Calculated properties

r²SCAN+rVV10 run on I6InK2La in R3 finished: mean Bader basin volume (K) = 23.2 Å³, mean Bader basin volume (La) = 23.3 Å³, mean Bader basin volume (In) = 32.1 Å³, mean Bader basin volume (I) = 57.5 Å³
DFT-r2SCAN run on GeSiTi2 in Amm2 finished: mean Bader basin volume (Ti) = 10.9 Å³, mean Bader basin volume (Ge) = 20.2 Å³, mean Bader basin volume (Si) = 19.4 Å³
DFT-r2SCAN run on SrAlSbO5 in C2/c finished: mean Bader basin volume (Sr) = 16.5 Å³, mean Bader basin volume (Al) = 3.6 Å³, mean Bader basin volume (Sb) = 8.7 Å³, mean Bader basin volume (O) = 15.2 Å³
DFT-r2SCAN run on Ag2F5Rh in Cmcm finished: mean Bader basin volume (Ag) = 21.2 Å³, mean Bader basin volume (Rh) = 12.1 Å³, mean Bader basin volume (F) = 13.7 Å³
DFT-r2SCAN run on Na6S4Zn in P6_3mc finished: mean Bader basin volume (Na) = 9.9 Å³, mean Bader basin volume (Zn) = 12.9 Å³, mean Bader basin volume (S) = 39.9 Å³
DFT-r2SCAN run on Al3O2Sc9 in P-3m1 finished: mean Bader basin volume (Sc) = 13.5 Å³, mean Bader basin volume (Al) = 35.3 Å³, mean Bader basin volume (O) = 12.0 Å³
r²SCAN+U run on MgMn3O14P4 in P2_1/c finished: mean Bader basin volume (Mg) = 5.7 Å³, mean Bader basin volume (Mn) = 10.0 Å³, mean Bader basin volume (P) = 2.8 Å³, mean Bader basin volume (O) = 14.4 Å³
r²SCAN+U+rVV10 run on Co9FeO20 in P-1 finished: mean Bader basin volume (Co) = 6.7 Å³, mean Bader basin volume (Fe) = 6.8 Å³, mean Bader basin volume (O) = 11.6 Å³
DFT-r2SCAN run on Ag6Al2In in C2/c finished: mean Bader basin volume (Ag) = 19.2 Å³, mean Bader basin volume (In) = 18.9 Å³, mean Bader basin volume (Al) = 11.4 Å³
DFT-r2SCAN run on Ca2Zn3Ga5 in P-4m2 finished: mean Bader basin volume (Ca) = 14.5 Å³, mean Bader basin volume (Zn) = 19.0 Å³, mean Bader basin volume (Ga) = 20.8 Å³
DFT-r2SCAN run on FeGaPd6 in P4/mmm finished: mean Bader basin volume (Fe) = 10.8 Å³, mean Bader basin volume (Pd) = 15.6 Å³, mean Bader basin volume (Ga) = 12.0 Å³
DFT-r2SCAN run on GaPt3Sr2Zn4 in P-4m2 finished: mean Bader basin volume (Sr) = 18.1 Å³, mean Bader basin volume (Pt) = 26.9 Å³, mean Bader basin volume (Zn) = 15.1 Å³, mean Bader basin volume (Ga) = 18.8 Å³
DFT-r2SCAN run on La12Co5In in Immm finished: mean Bader basin volume (La) = 29.1 Å³, mean Bader basin volume (Co) = 24.3 Å³, mean Bader basin volume (In) = 44.0 Å³
DFT-r2SCAN run on SrHgZn2F8 in I-4 finished: mean Bader basin volume (Sr) = 15.7 Å³, mean Bader basin volume (Hg) = 16.9 Å³, mean Bader basin volume (Zn) = 9.9 Å³, mean Bader basin volume (F) = 14.0 Å³
DFT-r2SCAN run on CuNb2Ni9 in P4/mmm finished: mean Bader basin volume (Nb) = 12.0 Å³, mean Bader basin volume (Ni) = 11.6 Å³, mean Bader basin volume (Cu) = 10.9 Å³
DFT-r2SCAN run on Gd in Cmme finished: mean Bader basin volume (Gd) = 34.1 Å³
DFT-r2SCAN run on HfPd9Ga2 in P4/mmm finished: mean Bader basin volume (Hf) = 12.1 Å³, mean Bader basin volume (Pd) = 16.0 Å³, mean Bader basin volume (Ga) = 12.2 Å³
DFT-r2SCAN run on Y4RhSb in P21/m finished: mean Bader basin volume (Y) = 20.8 Å³, mean Bader basin volume (Rh) = 37.6 Å³, mean Bader basin volume (Sb) = 43.1 Å³
r²SCAN+U run on Ba2V3HP6O22 in P-1 finished: mean Bader basin volume (Ba) = 25.3 Å³, mean Bader basin volume (V) = 7.9 Å³, mean Bader basin volume (H) = 1.0 Å³, mean Bader basin volume (P) = 2.8 Å³, mean Bader basin volume (O) = 15.5 Å³
DFT-r2SCAN run on CeZnGe in P63/mmc finished: mean Bader basin volume (Ce) = 22.3 Å³, mean Bader basin volume (Zn) = 18.1 Å³, mean Bader basin volume (Ge) = 26.5 Å³
r²SCAN+rVV10 run on Cl4RaSr in P4/mmm finished: mean Bader basin volume (Ra) = 29.9 Å³, mean Bader basin volume (Sr) = 19.3 Å³, mean Bader basin volume (Cl) = 32.9 Å³
r²SCAN+U+rVV10 run on Cl11Mo3N2 in Pca2_1 finished: mean Bader basin volume (Mo) = 11.2 Å³, mean Bader basin volume (N) = 15.0 Å³, mean Bader basin volume (Cl) = 30.9 Å³
r²SCAN+U run on F6NiRb2Sr in Fm-3m finished: mean Bader basin volume (Rb) = 25.2 Å³, mean Bader basin volume (Sr) = 16.0 Å³, mean Bader basin volume (Ni) = 8.7 Å³, mean Bader basin volume (F) = 15.4 Å³
DFT-r2SCAN run on Co4Sc3Ta in Pmmm finished: mean Bader basin volume (Sc) = 10.6 Å³, mean Bader basin volume (Ta) = 15.4 Å³, mean Bader basin volume (Co) = 18.6 Å³
DFT-r2SCAN run on K3Sc2PuS6 in C2/m finished: mean Bader basin volume (K) = 20.8 Å³, mean Bader basin volume (Sc) = 10.5 Å³, mean Bader basin volume (Pu) = 20.4 Å³, mean Bader basin volume (S) = 31.6 Å³
DFT-r2SCAN run on F5FrRb4 in C2/m finished: mean Bader basin volume (Fr) = 38.4 Å³, mean Bader basin volume (Rb) = 26.6 Å³, mean Bader basin volume (F) = 18.4 Å³
DFT-r2SCAN run on Zr4ZnC2Sb in P-6m2 finished: mean Bader basin volume (Zr) = 14.2 Å³, mean Bader basin volume (Zn) = 25.0 Å³, mean Bader basin volume (C) = 15.0 Å³, mean Bader basin volume (Sb) = 28.1 Å³
r²SCAN+rVV10 run on C12H8N2O4Pd in P2_1/c finished: mean Bader basin volume (N) = 11.2 Å³, mean Bader basin volume (H) = 5.6 Å³, mean Bader basin volume (Pd) = 18.0 Å³, mean Bader basin volume (C) = 9.0 Å³, mean Bader basin volume (O) = 16.5 Å³
r²SCAN+rVV10 run on InHfTe2 in P-3m1 finished: mean Bader basin volume (In) = 30.4 Å³, mean Bader basin volume (Hf) = 15.3 Å³, mean Bader basin volume (Te) = 35.9 Å³
r²SCAN+rVV10 run on C16H16Br2O4S2 in C2/c finished: mean Bader basin volume (C) = 8.9 Å³, mean Bader basin volume (H) = 6.6 Å³, mean Bader basin volume (O) = 13.5 Å³, mean Bader basin volume (S) = 24.0 Å³, mean Bader basin volume (Br) = 34.9 Å³
DFT-r2SCAN run on TiPd5Al in P4/mmm finished: mean Bader basin volume (Ti) = 9.7 Å³, mean Bader basin volume (Pd) = 18.4 Å³, mean Bader basin volume (Al) = 5.6 Å³
r²SCAN+rVV10 run on Ni2RhTe3 in P2_1/m finished: mean Bader basin volume (Ni) = 12.2 Å³, mean Bader basin volume (Rh) = 16.5 Å³, mean Bader basin volume (Te) = 28.8 Å³